Calculated properties

r2SCAN on HSE06 geometries run on 4H-silicon carbide, fluorine–chlorine defect pair (F_i–Cl_C), 4H polytype, charge -1, spin 1/2, on the hexagonal site of C, about C1 symmetry, nucleus: C with 4 Si at 1.87 to 1.89 Å, 4.39 Å from the atom with the most spin finished: Voronoi spin population of the atom = 0.015 electrons
RPBE//r2SCAN+rVV10 run on θ-TaN(0001), with a full layer of NH in the places of the next N, reaction N-H* + Hf(NMe2)4 → N-Hf(NMe2)3* + HNMe2 (first ligand exchange), 0.89 nm² cell (remark: not checked against measurements; includes a rearrangement after desorption; its electronic state is in doubt) finished: desorption energy E_des (gaseous product) = -1.71 eV
RPBE//r2SCAN+rVV10 run on amorphous Si3N4 with 4.3 NH2 and 4.3 NH per nm², etch step (*N)3Si(NH2) + HF(g) + HF(g) → (*N)3SiF + HF(g) + NH3(g) (HF replacing NH2, with a second HF as the proton's relay), at a site where one Si atom starts bonded to N at 1.73, N at 1.73, N at 1.79, N at 1.79 Å, 1.16 nm² cell (remark: r2SCAN+rVV10 missed its lab check on barriers; a higher saddle may lie on the way; its edge-sharing tetrahedra may be unusually reactive; one patch of a glass that a learned potential made; one site of one small amorphous model; the saddle covers only a later part of the step; the surface is metastable, as it has a lower form) finished: activation energy Ea, referenced to the adsorbed state = 0.85 eV, ETS − E_separated reactants = -0.30 eV, max_(i<j) (Ej − Ei) along the reaction path, including desorption = 0.85 eV
r2SCAN+rVV10 run on Au_5 on hydroxylated monoclinic HfO2(-111), terminal OH density 2.3 nm⁻², bridging OH density 2.3 nm⁻², unreacted with the surface (remark: this method missed its lab check) finished: E(heaped or upright) − E(flat-lying) = 0.09 eV
rev-vdW-DF2//r2SCAN+rVV10 run on bare (0001) surface of hexagonal La2O3, reaction La(CH3COO)* + CH3COOH(g) → La(CH3COO)2* + H* (on O) at a top La atom (originally bonded to 6 O), 1.20 nm² cell (remark: not checked against measurements) finished: energy change on ligand uptake = -1.86 eV
HSE06 on r2SCAN geometries run on amorphous In-Zn-O with In:Zn = 1:1, O atom (neighbours Zn at 1.98 Å (which has 5 O), In at 2.07 Å (5 O), In at 2.20 Å (6 O); 2.72 Å from the defect) at interstitial H (charge -1; as H on metal; nearest metals Zn at 1.7 Å, Zn at 1.7 Å, Zn at 2.1 Å, In at 3.4 Å and Zn at 3.5 Å) (remark: such values missed their lab check; a learned potential made the glass; usually not the lowest form at this charge; includes a lasting rearrangement of the glass) finished: ¹⁷O quadrupole coupling constant (C_Q) = 4.32 MHz, quadrupolar asymmetry = 0.70
r2SCAN meta-GGA run on bixbyite scandium(III) oxide, vacancy–fluorine defect pair (Va_O–F_O), charge -1 (remark: leaves out electrons in basins with no nucleus) finished: avg. Bader charge (2 O sites, 3.1 Å from defect center) = -1.39 e, Bader atomic charge at a single O site (distance to defect centre: 3.2 Å) = -1.40 e, Bader atomic charge at a single O site (distance to defect centre: 3.3 Å) = -1.38 e, Bader atomic charge at a single Sc site (distance to defect centre: 3.4 Å) = 2.07 e, Bader atomic charge at a single Sc site (distance to defect centre: 3.6 Å) = 2.08 e, Bader atomic charge at a single Sc site (distance to defect centre: 3.7 Å) = 1.71 e
PBE0-D3(BJ)//ωB97X-D3(BJ) run on gas-phase ion-pair formation e⁻ + Co(EtCp)(OH) → Co(EtCp)⁺ + OH⁻ + e⁻ (remark: not checked against measurements) finished: thermochemical onset at 0 K = 9.03 eV
DFT-LDA run on an uncharged 180° domain wall in an SnS-type monolayer of Pb2STe (Pb and S above, Pb and Te below), started on a row with a lower metal, two walls per 10 cells (remark: not checked against measurements; the wall may be at a saddle, and functionals differ widely) finished: DW energy EDW (negative if the striped state is preferred) = 13.68 meV/Å, domain-wall width from the steepest row-to-row gradient = 6.0 angstrom, ratio of the peak polar displacement between domain walls to that of the monodomain layer = 1
LAK on r2SCAN geometries run on a-InGaZnO (In:Ga:Zn = 1:2:1), O atom (bonded to 2 In and 1 Ga; 3.01 Å from the defect) at interstitial H (charge -1; as H on metal; nearest metals Ga at 1.6 Å, Zn at 2.2 Å, Zn at 2.6 Å, Ga at 3.1 Å and Ga at 3.2 Å) (remark: such values missed their lab check; a learned potential made the glass; usually not the lowest form at this charge; includes a lasting rearrangement of the glass) finished: ¹⁷O quadrupole coupling constant (C_Q) = 4.91 MHz
PBEsol on HSE06 geometries run on zinc(II) oxide, vacancy–silver defect pair (Va_O–Ag_Zn), charge 0, spin 1/2, about Cs symmetry, nucleus: O with 4 Zn at 1.93 to 1.99 Å, 3.13 Å from the atom with the most spin (remark: this charge is never the stable one) finished: a_iso(¹⁷O) = -11.0 MHz, ¹⁷O anisotropic HFCC A_aniso (A∥ = A_iso + 2A_aniso) = -5.71 MHz, ¹⁷O NQCC = -0.84 MHz, Voronoi spin population of the atom = 0.036 electrons
r2SCAN meta-GGA run on zinc-blende ZnS, zinc-site manganese, in its lowest form at each charge (remark: not checked against measurements) finished: relaxation volume of the defect with charge 0 = 4.2 Å3, biaxial strain coefficient of the formation energy, (001) plane, tensile strain positive, charge state q = 0 = -17 meV/%, strain coefficient of the formation energy for uniaxial stress along [110], tension positive, charge state q = 0 = -9 meV/%
rev-vdW-DF2 run on cleavage of hydrogen from surface-bound CH2CH(CH2)NH2, with CH2CH(CH2)NH and H both staying adsorbed, on NiAl(100) terminated by aluminum finished: length of the breaking N-H bond in the transition state = 1.57 angstrom, magnitude of the TS imaginary frequency with the slab atoms held fixed = 1181 1/cm, q_Bader(ads) at the TS = -2.28 e, zero-point energy contribution to the forward activation barrier = -0.23 eV
harmonic transition-state theory on r2SCAN+rVV10//rev-vdW-DF2 run on Si3H8* → SiH3SiH2* + SiH3* on the Co/Si-terminated CoSi(100) surface with 0.6 iPr-dad nm⁻² preadsorbed, 1.56 nm² cell, iPr-dad: 1,4-diisopropyl-1,4-diazabutadiene (remark: the same calculation in rev-vdW-DF2 missed its lab check on clean surfaces' barriers; an adsorbate has partly split; an adsorbed state may be short-lived; it may split as it lands; the slab's lower magnetic state isn't used) finished: log10(k1/s⁻¹), forward step, T = 200 °C = 7.7, log10(k1/s⁻¹), forward step, T = 300 °C = 8.6, log10(k1/s⁻¹), forward step, T = 400 °C = 9.2
LAK on r2SCAN geometries run on diamond (Fd-3m) with B on 3.12% of the C sites (5.5×10²¹ cm⁻³), periodic array of neutral dopants, at the undoped r2SCAN lattice, no spin-orbit coupling (remark: not checked against measurements) finished: change in VBM energy due to doping, with the host atom cores as reference = 0.413 eV, spectral weight retained by the valence band edge = 94 %, projection of the VBM state onto B = 6.2 %, CBM shift upon doping, with host-core alignment = 0.263 eV, conduction-band-edge spectral weight after doping = 98 %, percentage contribution of boron to the conduction band minimum (CBM) = 2.2 %
r2SCAN ΔSCF on r2SCAN+rVV10 geometries run on amorphous Al2O3 with a surface OH density of 7.2 nm⁻², C atom (bonded to 3 H and C; one of 2 alike) of intact adsorbed Hf(MeCp)2Me(OMe), coverage 0.45 per nm² (remark: its lab check passed, but had no case like this; one small patch, and a learned potential made the glass; the surface is metastable, as it has a lower form; a bond of the surface opens) finished: EB(C 1s) (adsorbate-free surface E_vac = 0, calibrated to one experimental line) = 290.02 eV
r2SCAN+rVV10//rev-vdW-DF2 run on the reaction MoOCl3* → MoOCl2* + Cl* on Mo(110) precovered with 7.1 CH3 per nm², 1.12 nm² cell (remark: the same calculation in rev-vdW-DF2 missed its lab check on clean surfaces' barriers; the barrier may be too high, as the path starts above the reactants' lowest state; the saddle has no imaginary mode on a rigid slab; the layer rearranges into a higher form than its reference, and a lower one may exist; an earlier saddle may be higher) finished: ETS relative to the gas-phase reactant = -1.99 eV, change in transition-state energy from the clean surface, with both energies relative to the gas = 3.58 eV
CCSD(T)//ωB97X-D3(BJ) run on metathesis reaction Ti(CH3)I3 + Al(CH3)3 → Ti(CH3)2I2 + Al(CH3)2I in the gas phase (remark: not checked against measurements) finished: heat of reaction ΔH at 298 K = 13.4 kJ mol⁻¹
optB88-vdW on rev-vdW-DF2 geometries run on uncovered (110) surface of GeO2 with the rutile structure, ordered monolayer of the carboxylic acid C11H5F17O2 (R-COOH → RCOO* + H*, R = 1H,1H,2H,2H-perfluorodecyl, H* on a surface anion), 2.8 molecules per nm², 1 per cell (remark: this kind of calculation missed its lab check; sensitive to the slab's thickness; such changes were mostly too negative) finished: ΔWF upon coating (vacuum-level offset, band bending not included) = -1.18 eV
RPBE//r2SCAN+rVV10 run on Ge(111) terminated with one Br per outermost Ge atom, etch step (*Ge)3GeBr + H2O(g) + H2O(g) → (*Ge)3Ge(OH) + HBr(g) + H2O(g) (H2O replacing Br, with a second H2O as the proton's relay), 1.25 nm² cell (remark: r2SCAN+rVV10 missed its lab check on barriers; a higher saddle may lie on the way) finished: activation energy Ea, referenced to the adsorbed state = 2.03 eV, ETS − E_separated reactants = 1.93 eV, reverse activation barrier relative to the adsorbed products = 1.59 eV
transition-state theory on r2SCAN+rVV10 run on a single Zr adatom on Ag(111) (remark: this method missed its lab check on barriers; only a scale, as the barrier is under 3 kT) finished: hopping rate per path in the easiest direction at 25 °C = 8.5e+11 s⁻¹, hopping rate per path in the easiest direction at 100 °C = 9.3e+11 s⁻¹, hopping rate per path in the easiest direction at 250 °C = 1e+12 s⁻¹, hopping rate per path in the easiest direction at 400 °C = 1.1e+12 s⁻¹
r2SCAN + Landauer transport run on Σ5 (310)[001] symmetric tilt grain boundary of Cu3Au-type Al3Sc with substitutional Mo on Al sites, 0.95 solute atoms per nm² (remark: this method missed its lab check on pure metals' clean boundaries; may not be converged) finished: impurity-induced excess boundary resistance (resistance × area) = 0.11 fΩ m², specific resistance = 1.90 fΩ m², mean electron reflectivity = 52.4 %, Landauer G/A = 0.2752 ×10¹⁵ S/m²
r2SCAN meta-GGA run on Ga_Al defect near the interface between amorphous Al2O3 and the amorphous InGa3Zn2O8 beneath it, 5.1 Å into the amorphous Al2O3 from interface 1, at a site bonded to 6 O, Fermi level at the VBM of amorphous InGa3Zn2O8, against α-Ga and fcc Al (remark: one site in one model; not checked against measurements) finished: defect formation energy in charge state +1 = 2.99 eV, defect formation energy in charge state 0 = 3.21 eV
HSE06 + one-dimensional multiphonon theory run on zinc-blende GaAs (F-43m), S on As's site next to a vacancy of Ga, net spin 1 μB at charge -1 and 0 μB at charge -2 (remark: from an extrapolated curve; other routes probably dominate; such values missed their lab check badly, and real capture can be far faster) finished: direct non-radiative multiphonon capture cross-section for holes at 300 K, defect initially in charge state -2 = 1.3e-16 cm², direct non-radiative multiphonon capture cross-section for holes at 150 K, defect initially in charge state -2 = 3.1e-18 cm², direct non-radiative multiphonon capture cross-section for holes at 450 K, defect initially in charge state -2 = 1.1e-15 cm², nonradiative hole capture coefficient at 300 K, direct multiphonon emission, for a centre initially in charge state -2 = 2e-09 cm³/s, local Arrhenius activation energy of the cross-section for capturing a hole at charge -2, near 300 K = 0.14 eV
harmonic transition-state theory on optB88-vdW//rev-vdW-DF2 run on elementary step RhF6* → RhF5* + F* on O-covered Rh(111) with 9.9 preadsorbed O atoms per nm², 1.01 nm² cell (remark: the same calculation in rev-vdW-DF2 missed its lab check on clean surfaces' barriers; the barrier may be too high, as the path starts above the reactants' lowest state; the layer rearranges into a higher form than its reference, and a lower one may exist; the search may have missed a lower arrangement of the layer; any barrier to entering the layer is left out; no saddle was found on the path; may be too fast, as any rise to the separated fragments isn't counted) finished: log10 of the reactive uptake coefficient at 300 °C, excluding site blocking by the layer = 0.0
HSE06 hybrid DFT run on monoclinic-phase (001) HfO2 on top of a-SiO2, O atom (bonded to 1 Si at 1.58 Å and 1 Hf at 2.03 Å with an angle of 114°; 3.2 Å from the defect's centre; 0.3 Å into the amorphous SiO2 from the interface) at an O vacancy with 2 Al in place of 2 Hf beside it (charge 0; 1.3 Å into the monoclinic HfO2 from the interface) in a stack (remark: one small model of the interface) finished: O IAO charge (ground state) = -0.87 e
r2SCAN+rVV10 run on polar o-HfO2 co-doped on the cation sublattice with Ca (6.25%) and Ta (12.5%), stress-free, one quasi-random Hf26Ta4Ca2O64 cell, uniform polarization reversal through the tetragonal structure (remark: this method missed its lab check; real films switch at far lower fields) finished: intrinsic Ec from the steepest slope of the path (forward) = 13.7 MV/cm, intrinsic Ec from the steepest slope of the path (backward) = 17.1 MV/cm
r2SCAN meta-GGA run on ruthenium monosilicide (Pm-3m), in biaxial tension in (110), equal strains in the plane, free along its normal (remark: run without spin, though a magnetic state lies lower at the highest stress) finished: smallest elastic wave modulus when biaxially strained by 4% = 57.6 GPa
r2SCAN meta-GGA run on O-site F dopant in amorphous InGaZnO (In/Ga/Zn = 1/3/2), at an O site originally bonded to Ga at 1.89 Å, Zn at 1.99 Å, Zn at 1.99 Å, Zn at 2.00 Å, Fermi level at the conduction band minimum, against ½F2 and ½O2 (remark: a learned potential made the glass; not checked against measurements; one site in one model) finished: formation energy in charge state +1 = -0.95 eV
HSE06+rVV10 on r2SCAN+rVV10 geometries run on one Zr atom on free-standing monolayer GaSe with one Se vacancy in the upper face, where it lands from above, in a periodic sheet of 63 atoms finished: ε_HOMO relative to E_vac on the atom's side = -5.37 eV, LUMO energy referenced to vacuum at the atom-bearing face = -3.69 eV
HSE06 on r2SCAN geometries run on amorphous Ga-Zn-O with Ga:Zn = 2:1, O atom (bonded to 2 Ga and 1 Zn; 2.93 Å from the defect) at interstitial H (charge +1; as a hydroxyl; nearest metals Ga at 2.4 Å, Zn at 2.5 Å, Ga at 2.5 Å, Ga at 2.6 Å and Zn at 3.3 Å) (remark: such values missed their lab check; a learned potential made the glass) finished: ¹⁷O quadrupole coupling constant (C_Q) = 5.68 MHz
HSE06 hybrid DFT run on interstitial H near the interface of amorphous Al2O3 on bixbyite In2O3(001), 2.6 Å into the bixbyite In2O3 from interface 2, bonded to 1 O at charge +1, bonded to 1 Al + 1 In at charge -1, Fermi level at the VBM of bixbyite In2O3, against H2 molecules (remark: one site in one model; not converged with the cell's size; its depth differs with its charge; not checked against measurements) finished: defect formation energy in charge state -1 = 4.09 eV